crystal, space group, method, result
monoclinic O9 Re2 Sn1, C2/c, "r²SCAN, of the electrons alone, at long wavelengths", n 1.776; birefringence 0.046
hexagonal Ga1 Ni1, P6/mmm, PBEsol, ρ(300 K) for 8 nm × 8 nm wire 6.6 μΩ-cm